Task: estimate the PBEsol on HSE06 geometries result for a nearest-neighbor S_O–Na_Zn pair in zinc oxide (charge 0, spin 1/2, about C3v symmetry, nucleus: Zn with 4 O at 1.94 to 2.01 Å, 5.04 Å from the atom with the most spin, mean of 3 alike) (remark: this charge is never the stable one; not a gapped ground state in this method).
Answer: quadrupole coupling constant of ⁶⁷Zn 4.79 MHz and integrated spin magnetization in the atom's Voronoi volume 0.006 electrons